Computed values

With r2SCAN meta-GGA, we obtain for the (101̄1) surface plane of YNi₆Ge₆ (P6/mmm) (thickness t = 11.5 Å) a surface formation energy of 1.25 J/m². Calculations on the (110) surface plane of CaLaAuZn (F4̄3m) (thickness t = 5.2 Å) with PET-OMAD-S (machine-learned potential) yield a surface formation energy of 0.67 J/m².